Computed values

With r2SCAN, we obtain for SnZr2CGe2 in I-4m2 (biaxial ε∥ = -1.5%, (001) plane) a unit-cell parameter a of 3.967 angstrom, a cell parameter along the c axis of 17.92 angstrom, a mass density of 5.401 g/cm³, an average nearest-neighbour interatomic distance of 2.401 angstrom, a shortest Ge nearest-neighbour distance of 2.606 angstrom and a maximum first-shell Ge–neighbour separation r_max of 2.710 angstrom.
Calculations on ReO3-type tungstia with MACE-MPA-0 (machine-learned potential) yield a Hill-averaged shear modulus GH of 112.7 GPa, a modulus of elasticity (Hill average) of 286.3 GPa, an E − E(P4/nmm) of 1.48 meV/atom, a νH of 0.271, an aggregate compressional wave velocity VP of 7.321 km s⁻¹ and a S-wave velocity of the polycrystalline material of 4.105 km s⁻¹.